First-principles data

crystal & case & method & remark & vertical level above valence band of amorphous ZrO2 (charge +1 to 0) [eV] & relaxation energy after the vertical transition (charge +1 to 0) [eV] & vertical level above valence band of amorphous ZrO2 (charge 0 to +1) [eV] & relaxation energy after the vertical transition (charge 0 to +1) [eV] & mass-weighted displacement ΔQ between the charge states (+1/0) [amu^½ Å] \\
\hline
V_O defect in the interface region of a-ZrO$_2$ on a-Al$_2$O$_3$ & 1.1 Å from interface 2 in a-Al$_2$O$_3$, coordinated by 2 Al and 1 Zr & HSE06 & one site in one model; a metastable level; this method missed its lab check & 5.08 & 1.39 & 2.16 & 1.53 & 3.5 \\